{"formula": "Br6GaNpTl", "sg": "No. 102", "xc": "r2SCAN+U", "magnetization M [μB/atom]": 0.0}
{"formula": "Ru2MnGa", "sg": "P4/mmm", "xc": "r2SCAN", "reflectivity for light of wavelength 450 nm [%]": 52, "reflectivity for light of wavelength 550 nm [%]": 50, "reflectivity for light of wavelength 633 nm [%]": 52, "reflectivity for light of wavelength 650 nm [%]": 54}
{"formula": "Ac2CuMnO6", "sg": "C2/m", "xc": "r2SCAN+U", "ρ [g/cm³]": 9.09}
{"formula": "Cs6BaO4", "sg": "P63mc", "xc": "r2SCAN+rVV10", "nearest-neighbour Ba–O distance [Å]": 2.46, "nearest-neighbour Cs–O distance [Å]": 2.82}
{"formula": "TaFe4Pt", "sg": "F-43m", "xc": "r2SCAN", "magnetization M [μB/atom]": 1.5}
{"formula": "Ir2Rh6V", "sg": "No. 12", "xc": "r2SCAN", "ωp [eV]": 5.39, "√⟨v_F²⟩ [×10⁵ m/s]": 4.01, "product of electrical resistivity ρ and carrier mean free path λ [×10⁻¹⁶ Ω m²]": 7.52, "ħω_p,min [eV]": 4.25, "maximum plasma frequency [eV]": 7.03, "product of resistivity and electron mean free path along the most favourable axis [×10⁻¹⁶ Ω m²]": 4.72}
{"formula": "GaIn8Pt3", "sg": "No. 221", "xc": "r2SCAN", "occupation n_4s per Ga atom": 1.1, "normalized first moment of the occupied Ga 4s projected density of states about EF [eV]": -6.48, "occupation n_4p per Ga atom": 2.4, "normalized first moment of the occupied Ga 4p projected density of states about EF [eV]": -3.41}
{"formula": "Ag5Au2Zn4", "sg": "C2/m", "xc": "r2SCAN", "cell volume per atom [Å3/atom]": 16}
{"formula": "FeSn", "sg": "Pmma", "xc": "r2SCAN", "volume magnetization μ0M [T]": 0.80, "spin polarisation at the Fermi level [%]": -19}
{"formula": "Mn2Ni3O24P6V", "sg": "No. 146", "xc": "r2SCAN+U", "density of states at the Fermi energy [per eV per atom]": 0.27}
{"formula": "Cu3HfLiSe4", "sg": "No. 215", "xc": "r2SCAN", "nearest-neighbour Cu–Se distance [Å]": 2.50, "nearest-neighbour Hf–Se distance [Å]": 2.50, "nearest-neighbour Li–Se distance [Å]": 2.52}
{"formula": "O8SV2", "sg": "No. 62", "xc": "r2SCAN+rVV10", "occupation n_3d per V atom": 2.9, "occupied V 3d band centre relative to the VBM [eV]": -4.01, "occupation n_3p per S atom": 1.3, "occupied S 3p band centre relative to the VBM [eV]": -5.94, "occupation n_2p per O atom": 4.7, "occupied O 2p band centre relative to the VBM [eV]": -2.96}